DFT results

According to r²SCAN + spin-orbit coupling, triclinic C10H24Br3HgN in #2 has a hole-band spin splitting of 0.00 meV, a k-linear spin-splitting coefficient of the valence band of 0.00 eV Å, a spin splitting Δ_CB of 0.00 meV and a spin-splitting strength α in the conduction band of 0.00 eV Å.

At the r²SCAN + spin-orbit coupling level, Be2SnSiAs4 in I-4 shows a valence-band split-off energy of 0.31 eV, a hole-band spin splitting of 0.00 meV, a k-linear spin-splitting coefficient of the valence band of 0.06 eV Å, a spin splitting Δ_CB of 0.00 meV and a spin-splitting strength α in the conduction band of 0.09 eV Å.